{"compound": "hcp magnesium", "space_group": "P6_3/mmc, #194", "method": "PBE+D3(BJ)", "remark": "without LO-TO splitting", "highest optical phonon frequency at Γ [cm⁻¹]": 280, "experiment": "highest zone-centre phonon = 7.23 THz, or 241 cm⁻¹ (hcp, 290 K, Γ3+ mode, from force-constant fit to measured phonon data)"}